Task: estimate the r2SCAN result for the (1 0 0) surface of NpNi2Ge2 (neptunium nickel germanide) (I4/mmm) (4.0 Å film) (remark: not the ground state; doubtful: it includes the strain energy of another functional's geometry).
Answer: surface energy σ 1.34 J m⁻²

Q: What does PBEsol give for the (1 1 0) surface of Fr2ScAgCl6 (francium scandium silver chloride) (Fm-3m) (14.7 Å film)?
A: The surface energy σ is 0.20 J m⁻².

Task: estimate the PBEsol+D3 result for a (0 1 0)-oriented InGa2P2Sb surface (Cm) (4.1 Å film) (remark: doubtful: it includes the strain energy of another functional's geometry).
Answer: surface energy σ 0.67 J m⁻²

Task: estimate the r2SCAN+SOC result for the (11-20) surface of LaRhCuZn intermetallic (R3m) (4.3 Å film) (remark: doubtful: it includes the strain energy of another functional's geometry).
Answer: surface energy σ 1.25 J m⁻²

Q: What does r2SCAN give for the (0 0 1) surface of LiTlHgTe2 (lithium thallium mercury telluride) (C2/m) (9.1 Å film)?
A: The surface energy σ is 0.14 J m⁻².

Task: estimate the r2SCAN result for the (0001) surface of Mg2RuIn intermetallic (P63/mmc) (16.7 Å film).
Answer: surface energy σ 0.98 J m⁻²

Q: What does MACE-MPA-0 (machine-learned potential) give for the (1 0 0) surface of In4GaAs5 (indium gallium arsenide) (I-4m2) (4.2 Å film)?
A: The surface energy σ is 0.41 J m⁻².

Q: What does N12 give for the (1 0 0) surface of Zr5FePt2 intermetallic (Pbam) (3.6 Å film) (remark: doubtful: it includes the strain energy of another functional's geometry)?
A: The surface energy σ is 1.72 J m⁻².

Task: estimate the MACE-MPA-0 (machine-learned potential) result for a (11-20)-oriented δ-Pd2Al3 surface (P-3m1) (4.2 Å film).
Answer: surface energy σ 1.18 J m⁻²

Task: estimate the optB88-vdW result for the (0 1 0) surface of Y2RhSn intermetallic (P21/m) (7.7 Å film) (remark: doubtful: it includes the strain energy of another functional's geometry).
Answer: surface energy σ 1.28 J m⁻²

Q: What does r2SCAN+rVV10 give for the (110) surface of CoNiAs (F-43m) (7.6 Å film)?
A: The surface energy σ is 1.80 J m⁻².

Q: What does HSE06 give for the (11-20) surface of Mg2Ni3In intermetallic (P63/mmc) (7.6 Å film) (remark: doubtful: it includes the strain energy of another functional's geometry)?
A: The surface energy σ is 1.26 J m⁻².

Q: What does r2SCAN give for the (0 0 1) surface of WIr3 intermetallic (Pmmn) (9.6 Å film)?
A: The surface energy σ is 3.03 J m⁻².

Q: What does PBEsol give for the (1 0 1) surface of CoPd2Al3 intermetallic (P4/mmm) (11.1 Å film)?
A: The surface energy σ is 2.08 J m⁻².

Task: estimate the PET-MAD-S 1.6 (machine-learned potential) result for the (11-20) surface of CaPtAs (calcium platinum arsenide) (P-6m2) (4.2 Å film).
Answer: surface energy σ 0.96 J m⁻²

Task: estimate the HSE06 result for the (10-10) surface of La2Zn6Ge3 (P-62m) (13.2 Å film) (remark: doubtful: it includes the strain energy of another functional's geometry).
Answer: surface energy σ 1.12 J m⁻²

Task: estimate the r2SCAN+rVV10 result for the (0 1 0) surface of Zr2CoGe2 (zirconium cobalt germanide) (C2/m) (5.9 Å film).
Answer: surface energy σ 2.46 J m⁻²

Task: estimate the SevenNet-0 (machine-learned potential) result for the (1 0 0) surface of SrZn2P2 (strontium zinc phosphide) (I4/mmm) (11.7 Å film).
Answer: surface energy σ 0.60 J m⁻²

Q: What does r2SCAN give for the (0 1 0) surface of GaAl2N3 (gallium aluminum nitride) (Cc) (4.7 Å film)?
A: The surface energy σ is 2.38 J m⁻².

Task: estimate the PET-OMat-S (machine-learned potential) result for the (10-11) surface of Au7Ag6 intermetallic (R-3m) (9.3 Å film).
Answer: surface energy σ 0.65 J m⁻²

Task: estimate the PBEsol result for the (1 0 0) surface of BaMgY2O5 (barium magnesium yttrium oxide) (Immm) (7.5 Å film).
Answer: surface energy σ 1.19 J m⁻²

Task: estimate the optB88-vdW result for the (0 1 0) surface of VGaO3 (vanadium gallium oxide) (Cmcm) (18.1 Å film) (remark: not the ground state; doubtful: it includes the strain energy of another functional's geometry).
Answer: surface energy σ 1.22 J m⁻²

Q: What does r2SCAN give for the (1 0 1) surface of Ba4Sr4Ca5 intermetallic (I4/m) (5.5 Å film)?
A: The surface energy σ is 0.41 J m⁻².

Q: What does PET-OMAD-S (machine-learned potential) give for the (1 0 0) surface of CaPdZn2Ge (calcium palladium zinc germanide) (Imm2) (6.2 Å film) (remark: doubtful: the cell's symmetry or starting geometry may have kept it from a lower structure)?
A: The surface energy σ is 1.04 J m⁻².